* Ag2InBSe4 [I-4], temperature: 600, phases: crystal: r2SCAN+rVV10 DFT-MD volume of the crystalline solid at 600 K 23.35 Å^3/atom